As2Se3 (arsenic(III) selenide) in C2/m, #12, As 3d XPS peak, reference: arsenic, in space group 166
functional: r2SCAN
binding energy relative to the valence band maximum: 41.73 eV
core-electron binding energy shift (ΔCEBE): 0.03 eV
initial-state component of the XPS chemical shift: -0.12 eV
BE shift due to core-hole screening: 0.16 eV

Cu2SiS3 in Cmc21, Si 2p core level, reference: silicon, in space group 227
functional: r2SCAN
binding energy relative to the valence band maximum: 101.33 eV
core-electron binding energy shift (ΔCEBE): 2.54 eV
initial-state component of the XPS chemical shift: 2.32 eV
BE shift due to core-hole screening: 0.22 eV

S9 Sb8 Se3 in P-1, #2, S 2p3/2 XPS peak
functional: HSE06
binding energy relative to the valence band maximum: 160.35 eV

Ag3 P6 Si3 Sn2 in I-43m, #217, P 2p3/2 XPS peak
functional: HSE06
binding energy relative to the valence band maximum: 129.41 eV

Cu3 La3 Sb4 in I-43d, #220, Sb 3d5/2 XPS peak
functional: HSE06
binding energy relative to the valence band maximum: 524.53 eV

orthorhombic barium germanate, Ge 3d5/2 XPS peak
functional: HSE06
binding energy relative to the valence band maximum: 28.04 eV

Zn8TeSe7 in F-43m, Te 3d5/2 core level
functional: HSE06
binding energy relative to the valence band maximum: 568.67 eV

Nb2 O11 Sr1 V2 in Cm, #8, O 1s XPS peak
functional: HSE06
binding energy relative to the valence band maximum: 526.46 eV